DFT results

Task: estimate the r2SCAN+rVV10 result for the etch step (*O)2SiF2 + MeOH(g) → (*O)SiF2(OCH3) + *OH (MeOH breaking the Si-O back bond) on OH-terminated α-quartz SiO2(0001) (geminal silanols, 9.7 OH/nm²) (1.44 nm² cell).
Answer: Si-O distance at the transition state (a bond that the reaction forms) 1.76 Å, O-H distance at the transition state (a bond that the reaction forms) 1.27 Å, O-H distance at the transition state (a bond that the reaction breaks) 1.19 Å, Si-O distance at the transition state (a bond that the reaction breaks) 1.87 Å and lower bound on the transition state's imaginary frequency 1093 cm-1

Q: What does DFT-PBEsol give for the P_Si substitutional defect at the (112) symmetric [1-10]-tilt grain boundary in C11b MoSi2 (one solute atom per 0.82 nm²) (remark: not checked against measurements; the solute relaxes over 1 Å off that site)?
A: The segregation energy from a substitutional site in bulk MoSi2 (negative if bound) (most stable site) is -0.72 eV.

Task: estimate the DFT-r2SCAN result for wurtzite-type Al0.75Sc0.25N with calcium substituted on 2.08% and hafnium on 2.08% of the cation sites (stress-free, one quasi-random Al34Sc12HfCaN48 cell, single domain) (remark: not checked against measurements).
Answer: piezoelectric constant e33 2.16 C/m², piezoelectric constant e31 -0.67 C/m², piezoelectric constant e15 -0.28 C/m² and piezoelectric constant e31,f of a clamped film -1.79 C/m²

Task: estimate the r2SCAN+rVV10 result for wurtzite Al0.67Sc0.33N with Ti on 2.08% of the cation sites and C on 2.08% of the anion sites (stress-free, one quasi-random Al31Sc16TiCN47 cell, single domain).
Answer: clamped-ion piezoelectric constant e33 -0.50 C/m², internal-strain part of the piezoelectric constant e33 3.13 C/m² and clamped-ion elastic constant C33 358 GPa

Task: estimate the PBEsol + Landauer transport result for the Σ5 (310)[001] symmetric tilt CSL boundary of an L1_2 Al3Sc bicrystal with fluorine in interstitial boundary sites (0.95 solute atoms per nm²) (remark: the same calculation in r2SCAN missed its lab check on pure metals' clean boundaries; may not be converged).
Answer: specific resistance added to the clean boundary's 0 fΩ m², specific resistance 1.76 fΩ m², mean electron reflection probability 50.6 % and Landauer conductance per area 0.2873 ×10¹⁵ S/m²

Task: estimate the RPBE//r2SCAN+rVV10 result for the reaction H2(g) + Cl* → H* + HCl(g) (exchange with a surface group; the two bonds swap partners) at a surface Si atom on otherwise H-covered (0001) surface of 4H-SiC (a neighbouring Si bears H, 0.98 nm² cell) (remark: not checked against measurements).
Answer: activation barrier (from the adsorbed state) 2.59 eV, transition-state energy (relative to the separated reactants) 2.60 eV and reverse barrier (from the adsorbed products) 1.91 eV

Q: What does ωB97M-V/C-PCM//B3LYP-D4 give for aqueous-phase scission of the aluminum–oxygen bond in Al(OH)F(H2O)-OAl(OH)2(H2O) (a molecular model for Al2O3) by H2O2 (whose oxygen–oxygen bond stays intact) (3 further explicit waters, etchant at 1 mol/L, a path on which the metal first binds the new group) (remark: this method missed its lab check; the metal has fewer neighbors than in many solids, so may react far more easily than its film; the metal may hold too few waters; ωB97M-V's barriers on metals are below measured ones; forms with a further bridge, which can be much lower, were left out)?
A: The Gibbs energy barrier at 25 °C (largest rise from the reactants or any minimum reached first) is 58.8 kJ/mol and the log10 of the Eyring rate per bond in s⁻¹ (25 °C, 1 mol/L of etchant) is 2.5.

Task: estimate the B2GP-PLYP-D3(BJ)//ωB97X-D3(BJ) result for gaseous Mo(NtBu)F2 (name: (tert-butylimido)difluoromolybdenum) (remark: the singlet is spin-contaminated, so the true gap may differ much).
Answer: electronic energy of the singlet relative to the triplet 0.06 eV